BaS3 (P-421m) was studied in PBEsol, with the gap widened to HSE06's, where its high-frequency dielectric constant with the band gap corrected to the HSE06 value equals 5.3 and its total (electronic + ionic) dielectric constant with the gap shifted to that of HSE06 equals 13.2.

Within PBEsol, with the gap widened to HSE06's, ZnAl2GeN4 (I-42m, #121) is found to have a high-frequency dielectric constant with the band gap corrected to the HSE06 value of 4.6 and a total (electronic + ionic) dielectric constant with the gap shifted to that of HSE06 of 8.6.

CuZn2GaTe4 (I-42m, #121) was studied in PBEsol, with the gap widened to HSE06's, where its high-frequency dielectric constant with the band gap corrected to the HSE06 value equals 8.7 and its total (electronic + ionic) dielectric constant with the gap shifted to that of HSE06 equals 11.1.

Within PBEsol, with the gap widened to HSE06's, Ba3Ag2S4 (C2/m) is found to have a high-frequency dielectric constant with the band gap corrected to the HSE06 value of 5.5 and a total (electronic + ionic) dielectric constant with the gap shifted to that of HSE06 of 18.7.

Within PBEsol, with the gap widened to HSE06's, post-perovskite CaPtO3 is found to have a high-frequency dielectric constant with the band gap corrected to the HSE06 value of 5.5 and a total (electronic + ionic) dielectric constant with the gap shifted to that of HSE06 of 11.9.

Within PBEsol, with the gap widened to HSE06's, Sr3Ga2As4 (C2/c) (carriers: electrons) is found to have a high-frequency dielectric constant with the band gap corrected to the HSE06 value of 9.4 and a total (electronic + ionic) dielectric constant with the gap shifted to that of HSE06 of 19.3.

Within PBEsol, with the gap widened to HSE06's, Zn4O3S (I-42m, #121) is found to have a high-frequency dielectric constant with the band gap corrected to the HSE06 value of 4.6 and a total (electronic + ionic) dielectric constant with the gap shifted to that of HSE06 of 9.9.

SrCa3O4 (Pm-3m, #221) was studied in PBEsol, with the gap widened to HSE06's, where its high-frequency dielectric constant with the band gap corrected to the HSE06 value equals 3.4 and its total (electronic + ionic) dielectric constant with the gap shifted to that of HSE06 equals 22.9.